gaseous BCl2(hfac) (hfac: hexafluoroacetylacetonato) was studied in PBE0-D3(BJ), where its shortest B-Cl distance (centre to ligand) equals 1.794 Å, its longest B-Cl distance (centre to ligand) equals 1.810 Å, its B-O distance (centre to ligand) equals 1.516 Å, its intrinsic atomic orbital charge on the central B equals 0.35 e and its Bader charge on the central B equals 2.21 e.